NaSrYH6 [P3, No. 143] was studied in DFT-r2SCAN, where its C11 equals 80.4 GPa, its C12 equals 22.2 GPa, its C13 equals 18.6 GPa, its C33 equals 93.0 GPa, its C44 equals 35.4 GPa and its C14 equals -2.4 GPa.
Within r²SCAN+rVV10, HoBiI6 [C2, No. 5] is found to have a density of states effective mass of holes of 4.2 m0, an effective density of states in the valence band at room temperature of 2.1e+20 cm⁻³ and a ΔE(VB1–VB2) of 0.02 eV.
Within r²SCAN+rVV10, C14H9Cl3N2OS [P-1, No. 2] is found to have a volume of 12.2 Å^3/atom.
Fe2TeSe [P4mm, No. 99] was studied in r²SCAN+rVV10, where its EFG V_zz (Fe) equals 4.63 ×10²¹ V/m², its Fe quadrupolar asymmetry parameter η_Q equals 0.80, its EFG V_zz (Se) equals 4.69 ×10²¹ V/m² and its Se quadrupolar asymmetry parameter η_Q equals 0.61.
Within DFT-r2SCAN, MnNiPt3 [Cmcm] is found to have an absolute value of the nuclear quadrupole coupling constant of nickel of 23.8 MHz and a highest pure quadrupole resonance frequency of nickel of 11.9 MHz.
Within DFT-r2SCAN, La4SiN2 [Cmcm] is found to have a ρλ figure of merit along the worst transport axis of 52.0 ×10⁻¹⁶ Ω m².
Within DFT-r2SCAN, Sc5HfN6 [C2/m, No. 12] is found to have an E_f of -2.20 eV per atom.
Within DFT-r2SCAN, LaNi3Pd2 [P6/mmm, No. 191] is found to have a ρλ figure of merit along the worst transport axis of 14.7 ×10⁻¹⁶ Ω m² and a transport spin polarisation of 24 %.
Within DFT-r2SCAN, NbMo14Cr [P4/mmm, No. 123] is found to have a mean interband ε″ (800–2500 nm) of 23.
Within DFT-r2SCAN, Rb4MgCdSn2 [C2/m, No. 12] is found to have a m*_h,b of 0.74 m0, an effective mass of holes at 21° to the ab-plane normal of 1.4 m0 and a hole effective mass at 16° from [10−1] of 3.9 m0.
Within DFT-r2SCAN, LaHfAuAs3 [P21/m, No. 11] is found to have a volume of 23.0 Å^3/atom.
Ti5Nb5As6 [Amm2, No. 38] was studied in DFT-r2SCAN, where its imaginary dielectric function ε_2 (interband only) at 3 eV equals 15 and its imaginary dielectric function ε_2 (interband only) at 5 eV equals 11.
Within r²SCAN+rVV10, TlBaTeBr [R-3m, No. 166] is found to have an E_hull of 70 meV/atom, a crystal binding energy relative to isolated atoms of 3.69 eV per atom, a mass per unit volume of 5.73 g/cm3 and a formation energy with SOC of -1.516 eV per atom.
Within r²SCAN+rVV10, CuOsBr6 [C2/m] is found to have a DOS effective mass m_d* of the conduction band of 9.5 m0, a CB effective density of states at room temperature of 7.4e+20 cm⁻³, an E(next same-spin CB) − E(lowest CB) of 0.00 eV, a m_h* of 3.3 m0, a density of states effective mass of holes of 6.5 m0 and an effective density of states in the valence band at room temperature of 4.2e+20 cm⁻³.
NbFeP2 [Pnma, No. 62] was studied in DFT-r2SCAN, where its on-site magnetic moment m_Nb equals -0.03 Bohr magnetons and its on-site magnetic moment m_Fe equals 1.96 Bohr magnetons.
KEuCuH4 [P21/m, No. 11] was studied in DFT-r2SCAN, where its net magnetization equals 1.00 μB/atom.